Simulation summary

We ran r2SCAN on YbIrO3 (ytterbium iridium oxide) (space group Cmcm) and found that its nearest-neighbour bond length d(Ir–O) is 2.01 Å and its nearest-neighbour bond length d(Yb–O) is 2.23 Å.